DFT results

When triclinic PdSe2I6 (space group P-1) (scheme: MBD-FI, parts: chains) is calculated with HSE06+TS, the binding energy of chains in HSE06+TS is 119 meV/Å. We ran HSE06+TS on monoclinic Be2PdBr6 (space group C2/m) (scheme: MBD-FI, parts: chains) and found that its binding energy of chains in HSE06+TS is 83 meV/Å.